First-principles data

Within HSE06 (partly with r²SCAN force constants) + T-matrix and Boltzmann transport, O on P's site in zinc-blende BP [F-43m] (neutral, 1 unpaired electron, 1e20 defects/cm³) (remark: the same calculation in r2SCAN missed its lab check; leaves out scattering by the defect's spin or reorientation; from a small supercell, whose images affect the defect strongly) is found to have a lattice thermal conductivity at 300 K with defect scattering from the mass difference only of 432 W/(m·K) and a κ$_{lat}$ at 300 K with the defect modeled as a pure force-constant perturbation of 239 W/(m·K).

Cu$_\text{i}$ in 4H-SiC [P6$_{3}$mc] (polytype 4H, defect charge +1, excl. free-carrier scattering, directional avg.) was studied in PBEsol (partly with r²SCAN force constants) + T-matrix and Boltzmann transport (remark: the same calculation in r2SCAN missed its lab check on dopants that give free carriers; the defect's scattering is probably a little low; rough, as it's largely extrapolated to long waves; from a small supercell, whose images affect the defect strongly), where its phonon thermal conductivity at 300 K and a defect density of 1 × 10²¹ cm⁻³ equals 65.8 W/(m·K).